DFT results

compound  space group  theory  conduction-band density of states effective mass [m_e]  hole density-of-states effective mass [m_e]
HgMgSe2  I-42d, no. 122  r2SCAN, without spin-orbit coupling, at 300 K  0.14  1.73